DFT results

GGA-PBE predicts that the (100) surface of CdSb2 (Pna21) (11.3 Å film) has a γ<sub>surf</sub> of 0.19 J m-2.
GGA-PBE gives the (100) facet of tungsten vanadium oxide WVO<sub>4</sub> (Cmmm, orthorhombic) (10.0 Å thick film) a γ<sub>surf</sub> of 1.07 J m-2.
LDA predicts that the (110) facet of magnesium mercury sulfide MgHgS<sub>2</sub> (P4/mmm, tetragonal) (16.3 Å thick film) (remark: doubtful: it includes the strain energy of another functional's geometry) has a γ<sub>surf</sub> of 0.55 J m-2.
PET-OMat-S (machine-learned potential) gives the (001) surface of Cr3Te4 (C2/m) (18.4 Å film) a γ<sub>surf</sub> of 0.77 J m-2.
r2SCAN+D4 predicts that the (11-20) facet of calcium indium phosphide CaIn<sub>2</sub>P<sub>2</sub> (P6<sub>3</sub>/mmc, hexagonal) (4.0 Å thick film) (remark: doubtful: it includes the strain energy of another functional's geometry) has a γ<sub>surf</sub> of 0.80 J m-2.
GGA-PBE gives VTiGe<sub>2</sub>Si<sub>2</sub>(110) (F222, orthorhombic) (8.4 Å thick film) a γ<sub>surf</sub> of 1.91 J m-2.
r²SCAN gives the (11-20) facet of indium yttrium aluminum nitride InYAl<sub>2</sub>N<sub>4</sub> (P3m1, trigonal) (8.5 Å thick film) (remark: doubtful: it includes the strain energy of another functional's geometry) a γ<sub>surf</sub> of 1.06 J m-2.
r2SCAN+rVV10 gives zinc-blende ZnS(110) (9.5 Å thick film) (remark: doubtful: it includes the strain energy of another functional's geometry) a γ<sub>surf</sub> of 0.69 J m-2.